formula & case & theory & remark & desorption energy of the gaseous product [eV] \\
\hline
amorphous SiO$_2$ (4.1 OH/nm²) & etch step (*O)2SiF(OH) + HF(g) + H2O(g) → (*O)SiF2(OH) + *OH + H2O(g) (HF breaking the Si-O back bond, with H2O as the proton's relay), at a site where one Si atom starts bonded to F at 1.59, O at 1.59, O at 1.61, O at 1.63 Å, 1.45 nm² cell & ωB97M-V//r2SCAN+rVV10 & not checked against measurements; a better way to the gas may need less; one patch of a glass that a learned potential made; one site of one small amorphous model; the reference surface relaxed to a lower form; the surface is metastable, as it has a lower form & 0.65 \\
Si(100)-(2×1) with one OH and one H per dimer, all OH on the same side of the dimer row & reaction O-H* + O-Si(SiCl3)Cl2* → (O)2Si(SiCl3)Cl* + HCl (later ligand exchange; following O-H* + Si2Cl6 → O-Si(SiCl3)Cl2* + HCl; the grafted Si is bonded to one O of the surface; SiCl3 = trichlorosilyl), 1.18 nm² cell & r2SCAN+rVV10 & not checked against measurements; includes a rearrangement after desorption; may be largely strain & -0.19 \\
otherwise clean Si(001)-(2×1) surface & reaction H* + H* → H2(g) (recombinative desorption) at facing atoms of two dimer rows (Si-H and Ge-H), 2.36 nm² cell & HSE06-D3(BJ)//r2SCAN+rVV10 & not checked against measurements; a bare dimer is flat rather than buckled in some state; a state with two lone dangling bonds may have a lower, spin-polarized form; includes a rearrangement after desorption; its electronic state is in doubt & -0.45 \\